DFT results

monoclinic HfO2 (P21/c), Rh on Hf's site, charge +1, spin 1, about C1 symmetry, nucleus: Rh with 6 O at 1.84 to 2.14 Å, part of the defect and with the most spin / DD-PBE0 on HSE06 geometries / net unpaired spin inside the atomic Voronoi polyhedron 1.136 electrons
4H-SiC, Cl-B pair (Cl_{C}–B_{Si}), 4H polytype, charge +1, spin 1/2, on the hexagonal site of C and the quasi-cubic site of Si, about C1 symmetry, nucleus: Si with 4 C at 1.89 to 1.90 Å and 1 Si at 2.64 Å, 2.64 Å from the atom with the most spin / PBEsol on HSE06 geometries / net unpaired spin inside the atomic Voronoi polyhedron 0.046 electrons